First-principles data

* CrNbN (P4/nmm), (110) surface, ending in CrNbN over CrNbN: DFT (r2SCAN) site-projected magnetic moment of the outermost Cr atoms 2.22 μ_B
* NiAs-type chromium antimonide (0001) (P63/mmc, no. 194), outermost layer a half layer of Cr, subsurface Sb: DFT (r2SCAN) site-projected magnetic moment of the outermost Cr atoms 3.65 μ_B
* orthorhombic Ba4FeTaO8 (041) (Cmmm, no. 65), outermost layer BaO, subsurface a half layer of Fe and 2 O: r²SCAN+U site-projected magnetic moment of the outermost Fe atoms 3.46 μ_B
* Gd6BiO12 (R-3), (14-50) surface, ending in 2 O over Gd6BiO8: DFT (r2SCAN) site-projected magnetic moment of the outermost Gd atoms 6.77 μ_B
* monoclinic FeMo2S4 (10-1) (C2/c, no. 15), outermost layer 2 S, subsurface S: DFT (r2SCAN) site-projected magnetic moment of the outermost Fe atoms 3.22 μ_B
* tetragonal FeCo3Ga4 (110) (P4/mmm, no. 123), outermost layer FeCo3Ga4, subsurface FeCo3Ga4: DFT (r2SCAN) site-projected magnetic moment of the outermost Fe atoms 2.67 μ_B, site-projected magnetic moment of the outermost Co atoms 1.47 μ_B
* monoclinic Ni2Mn3O8 (110) (C2/m, no. 12), outermost layer O, subsurface O and Ni: r²SCAN+U site-projected magnetic moment of the outermost Ni atoms 1.60 μ_B, site-projected magnetic moment of the outermost Mn atoms 2.41 μ_B
* V10Mn (C2/m), (20-1) surface, ending in V over V, V, V, V and Mn: DFT (r2SCAN) site-projected magnetic moment of the outermost V atoms 1.79 μ_B, site-projected magnetic moment of the outermost Mn atoms 2.23 μ_B
* rhombohedral SrNi(SeO4)2 (10-14) (R-3, no. 148), outermost layer O, subsurface O and O: r²SCAN+U site-projected magnetic moment of the outermost Ni atoms 1.70 μ_B
* Co2NbSn (Fm-3m), (100) surface, ending in half a plane of Co over NbSn: DFT (r2SCAN) site-projected magnetic moment of the outermost Co atoms 1.33 μ_B
* orthorhombic EuPdIn2 (001) (Cmcm, no. 63), outermost layer In, subsurface EuPd: DFT (r2SCAN) site-projected magnetic moment of the outermost Eu atoms 6.82 μ_B
* tetragonal Ti2VO6 (101) (P42/mnm, no. 136), outermost layer a half layer of V, subsurface O: r²SCAN+U site-projected magnetic moment of the outermost V atoms 0.70 μ_B
* orthorhombic KNa2FeO3 (100) (Pnma, no. 62), outermost layer a half layer of Na4O2, subsurface KFeO: r²SCAN+U site-projected magnetic moment of the outermost Fe atoms 3.52 μ_B
* orthorhombic titanium (Ti) (Cmcm, no. 63), (021) face, outermost layer Ti, subsurface Ti and Ti: DFT (r2SCAN) site-projected magnetic moment of the outermost Ti atoms 0.96 μ_B
* inverse spinel magnesium ferrite (110) (Imma, no. 74), outermost layer a half layer of Fe, subsurface MgFeO4: r²SCAN+U site-projected magnetic moment of the outermost Fe atoms 3.21 μ_B
* orthorhombic BaNiPdO4 (110) (Imma, no. 74), outermost layer a half layer of Ba, subsurface 2 O: r²SCAN+U site-projected magnetic moment of the outermost Ni atoms 1.61 μ_B